Computed values

HSE06 + Boltzmann transport with a constant mean free path gives tetragonal titanium diantimonide (TiSb2) [I4/mcm] (structure optimized with r2SCAN) (remark: not checked against measurements) a Δρ⊥/ρ0 (orbital, averaged over three axes, Bλ = 100 T·nm) of 2.6 %, a Δρ⊥/ρ0 (orbital, averaged over three axes, Bλ = 1000 T·nm) of 97 %, an orbital LMR at B × MFP = 100 T nm (mean of three axes) of 2.3 % and an orbital LMR at B × MFP = 1000 T nm (mean of three axes) of 40 %.